DFT results

## Al4AsGaP4 (space group Imm2), (0 1 0) slab, 9.7 Å film
GGA-PBEsol results
surface energy σ: 0.97 J m⁻²

## AgAl3Ti2 (space group Cmmm), (0 1 0) slab, 6.2 Å film
r2SCAN+SOC results
surface energy σ: 2.00 J m⁻²